First-principles data

Task: estimate the r2SCAN result for WHf in P21/m.
Answer: average Hf-site bond length (14 nearest neighbors) 3.087 angstrom